At the rev-vdW-DF2 level, RuF3 adsorbed on Ru(0001) (remark: some starts fell apart, so it may be short-lived) shows a nearest-neighbour distance from adsorbate Ru to surface Ru of 2.40 angstrom, a d(F_ads–Ru_surf), shortest of 2.09 angstrom and a length of the longest Ru-F bond within the adsorbed species of 2.09 angstrom.